DFT results

Mg2GeO2Te2 (Cm) was studied in DFT-PBEsol, where its calculated E_gap equals 0.00 eV.

MgCd3Zn2Te6 (P3m1) (under biaxial strain of +2% in the (0001) plane) was studied in PBE0@PBE, where its calculated E_gap equals 2.43 eV.

Within HSE06@PBE, InAl3NAs3 (Cm) (+3% biaxial strain parallel to (001), zero out-of-plane strain) is found to have a calculated E_gap of 0.88 eV.

Within DFT-PBEsol, Ge2N2O (Cmc21) is found to have a calculated E_gap of 2.76 eV.